DFT results

| Compound | Symmetry | Case | Functional | Remark | Result |
|---|---|---|---|---|---|
| moly disilicide | I4/mmm | suspended (101)-oriented film, 0.59 nm in thickness,, atomic layers: 6, termination: Si on Mo (both faces), unrelaxed first interlayer spacing: 0.99 Å, temperature: 300 K, current direction: [010] | PBEsol on rescaled r2SCAN geometries | not checked against measurements | ballistic electrical conductance per unit width with a rigid -0.2 eV shift of the Fermi level 5.94 G₀/nm; ballistic electrical conductance per unit width with a rigid -0.1 eV shift of the Fermi level 5.48 G₀/nm; ballistic electrical conductance per unit width with a rigid +0.1 eV shift of the Fermi level 4.82 G₀/nm; ballistic electrical conductance per unit width with a rigid +0.2 eV shift of the Fermi level 4.50 G₀/nm |
| sapphire (aluminum(III) oxide) | - | Ge_Al center, N_defect = 1e20 cm^-3, charge state -1, free-carrier scattering omitted | PBEsol (partly with r2SCAN force constants) + T-matrix and Boltzmann transport | the same calculation in r2SCAN missed its lab check on dopants that give free carriers; the defect's scattering is probably a little low | mode-averaged phonon-defect scattering rate at ν = 2 THz 1.1 ns⁻¹; mode-averaged phonon-defect scattering rate at ν = 3 THz 12 ns⁻¹; mode-averaged phonon-defect scattering rate at ν = 4 THz 200 ns⁻¹; mode-averaged phonon-defect scattering rate at ν = 6 THz 120 ns⁻¹; mode-averaged phonon-defect scattering rate at ν = 8 THz 140 ns⁻¹; mode-averaged phonon-defect scattering rate at ν = 12 THz 180 ns⁻¹ |
| ditantalum carbide | P-3m1 | vacancy-mediated migration of cobalt, Ta-site species + V_Ta pair, chemical-potential range cut off by elemental precipitation or spontaneous vacancies, stability against other compounds not imposed | DFT-r2SCAN | this method missed its lab check; diffusion in real samples may be far faster | activation energy for diffusion including vacancy formation in the tantalum-rich limit 7.76 eV; activation energy for diffusion including vacancy formation in the carbon-rich limit 6.66 eV |
| self-trapped hole center in the peroxide configuration (q = +2) in amorphous In-Ga-Zn oxide (4:1:1 cation ratio) | - | localized within a few Å of an O site at the valence band maximum, originally coordinated by two Zn (1.92, 1.92 Å) and one In (2.04 Å), Fermi level at the CBM, referenced to the pristine film | HSE06 (relaxed in HSE06) | a learned potential made the glass; not checked against measurements, and a related check on crystals missed; one site in one model | defect formation energy, q = +2 2.60 eV |
| [TiO(OH)3]− in water | - | singlet with a tetrahedral ligand arrangement | ωB97M-V/SMD//B3LYP-D4 with 12 explicit outer waters | - | mean total intrinsic atomic orbital (IAO) charge of the outer-shell waters -0.29 e |
| amorphous In-Ga-Zn-O (In:Ga:Zn = 2:2:1) | - | O atom (bonded to 1 In and 2 Ga at 1.80 to 2.17 Å) (the higher in coupling of 2 such), sample 3, generated by quenching, no defect introduced | HSE06 on r2SCAN geometries | such values missed their lab check; a learned potential made the glass | ¹⁷O quadrupole coupling C_Q (eQV_zz/h) 5.23 MHz |
| gas-phase reaction SiI4 + HF → SiFI3 + HI | - | - | transition-state theory on PBE0-D3(BJ) | not checked against measurements; the barrier from the reactants' complex may be much higher | log10 of the effective first-order rate constant in s⁻¹ for 100 Pa of coreactant at 200 °C -9.4; log10 of the effective first-order rate constant in s⁻¹ for 100 Pa of coreactant at 300 °C -7.1; log10 of the effective first-order rate constant in s⁻¹ for 100 Pa of coreactant at 400 °C -5.4 |
| amorphous In-Ga-Zn oxide (In:Ga:Zn = 2:1:3) | - | Zn atom (bonded to 5 O; 2.63 Å from the defect) at interstitial H (charge -1; as H on metal; nearest metals Ga at 1.6 Å, Ga at 2.0 Å, Zn at 2.6 Å, Zn at 3.1 Å and In at 3.3 Å) | HSE06 on r2SCAN geometries | such values missed their lab check; a learned potential made the glass; usually not the lowest form at this charge | electric quadrupole interaction constant C_Q(⁶⁷Zn) -23.7 MHz |
| InCl3 adsorbate on NH2/NH-terminated β-Si3N4(0001) (6.0 NH2 nm⁻², 6.0 NH nm⁻²) | - | molecular adsorption, coverage 0.67 nm⁻² | r2SCAN+rVV10 | - | net charge of the adsorbed species by Bader partitioning -0.20 e; vacuum level shift ΔE_vac due to adsorption 1.42 eV |
| hydrogenated a-Si containing 10 atomic percent hydrogen (represented by H12Si108) | - | reaction Si-Si + HF → Si-F + H-Si of one molecule with one Si-Si bond, one bond picked for low E_TS, r = 2.49 Å, attacked Si coordination: 4 Si, leaving Si coordination: 4 Si at 82°/111°/132° to the bond | transition-state theory on r2SCAN+rVV10 | not checked against measurements; a learned potential made the glass; other bonds change too; some cells of the glass have a lower form; may be several orders of magnitude too high; the highest of 2 saddles; no tunnelling or back reaction | reaction rate per bond at 25 °C in equilibrium with a gas reservoir at 1 bar (log10 of the value in s⁻¹) -2.0 |
| B2 RhZn | - | - | rev-vdW-DF2 | - | closest Rh–Rh separation 3.003 angstrom; shortest Rh-Zn interatomic distance 2.601 angstrom; closest Zn–Zn separation 3.003 angstrom |
| Co | P63/mmc | Fe on Co's site at the basal ⟨a⟩ edge dislocation, Burgers vector 1/3⟨11-20⟩, line along ⟨1-100⟩, glide plane (0001), one defect per 8.7 Å of line | r2SCAN on RPBE geometries | this method missed its lab check in other metals; this method wrongly puts fcc cobalt below hcp | defect–dislocation binding energy, positive for attraction 0.20 eV |
| Ti(OiPr)4 adsorbed on TiN(111), with a full layer of O in the places of the next N, and H on one O in three | - | molecular adsorption, coverage 0.62 nm⁻² | vdW-DF2 | an idealized termination | closest bonding distance of adsorbate Ti to surface O 2.52 angstrom |
| free-standing (011) slab of polar orthorhombic (Pca21) HfO2 with 8 cation layers | - | c-axis polarization, 3 HF added to each side of the slab, in-plane cell area 37 Å² | r2SCAN+rVV10 | not checked against measurements | average bond length in cation layer 7 from the positive polar surface 2.122 angstrom; average bond length in cation layer 8 from the positive polar surface 2.083 angstrom |
| a-InZnO (In:Zn = 1:2) | - | O atom (neighbours Zn at 2.09 Å (which has 4 O), In at 2.12 Å (5 O), Zn at 2.12 Å (4 O), In at 2.14 Å (6 O); 2.45 Å from the defect) at an O vacancy holding one H (charge +1; as H on metal; the missing O was bonded to 1 In and 2 Zn; nearest metals Zn at 1.9 Å, In at 2.0 Å, Zn at 2.0 Å, In at 3.2 Å and Zn at 3.3 Å) | LAK on r2SCAN geometries | such values missed their lab check; a learned potential made the glass | ¹⁷O quadrupole coupling C_Q (eQV_zz/h) 1.82 MHz; quadrupolar asymmetry 0.89 |
| exchange reaction Ir(CH2CHCH2)(CO)3(g) + Al(CH3)3(g) → Ir(CH3)(CO)3(g) + Al(CH2CHCH2)(CH3)2(g) | - | - | CCSD(T)//ωB97X-D3(BJ) | not checked against measurements | enthalpy of reaction at 298 K 55.1 kJ/mol |
| tetragonal (P42/nmc) ZrO2 | - | stress-free | r2SCAN+rVV10 | - | mean net Bader charge of Zr 2.70 e; mean net Bader charge of O -1.35 e |
| a stack of MoSe2, MoSe2 and WSe2 (bottom to top) in AbA BcB CbC stacking | - | sites lettered from the bottom, anions in capitals, strained to a common lattice | DFT (LDA) | not checked against measurements | out-of-plane distance between the interfacial atomic planes of layers 1 and 2 from the bottom 3.042 angstrom; out-of-plane distance between the interfacial atomic planes of layers 2 and 3 from the bottom 3.056 angstrom |
| RuO3* → RuO2* + O* on Ru(0001) already carrying 5.9 × 10¹⁴ I adatoms/cm² | - | supercell area of 1.02 nm² | optB88-vdW//rev-vdW-DF2 | this method puts whole depositions too far uphill | ΔE_rxn (species adsorbed separately) -1.13 eV |
| P21/c HfO2 doped with 6.25% Si on cation sites, the dopants filling adjacent cation planes in turn perpendicular to the b axis of the polar phase | - | no applied stress or strain, modeled with a Hf30Si2O64 cell | DFT-HSE06 | not checked against measurements | pseudocubic lattice parameter, shortest axis 5.100 angstrom; b_pc (a_pc ≤ b_pc ≤ c_pc) 5.120 angstrom; longest edge of the pseudocubic cell 5.332 angstrom |
| wurtzite aluminium nitride | P63mc | Ta_i center, lowest-energy state along the hop path | DFT-PBEsol | not checked against measurements | charge-state +2 relaxation volume, Fermi level pinned to the valence band edge 20.4 Å³; relaxation volume (charge state +2, electron reservoir at the CBM) 33.6 Å³ |
| the reaction MoH2(EtCp)2* → MoH2(cyclo[C(CHCH3)CHCHCHCH])(EtCp)* + H* on Mo(110) | - | - | optB88-vdW//rev-vdW-DF2 | this method puts whole depositions too far uphill | ΔE_rxn (species adsorbed separately) -0.67 eV |
| 4H-carborundum | P63mc | Mn_i center | DFT-r2SCAN | - | Mn–C nearest-neighbour bond length for charge +2 2.11 angstrom; Mn–Si nearest-neighbour bond length for charge +1 2.09 angstrom; Mn–C nearest-neighbour bond length for charge 0 1.94 angstrom; Mn–C nearest-neighbour bond length for charge -1 1.89 angstrom |
| elemental silicon-I | - | Au_Si–Te_Si, total magnetic moment 2 μB for q = +1 and 1 μB for q = 0 | DFT-HSE06 | the spin is unsure | configuration-coordinate difference ΔQ between the q = +1 and q = 0 equilibrium geometries 2.63 amu^½ Å; largest shift in atomic position between the relaxed +1 and 0 charge states 0.13 angstrom |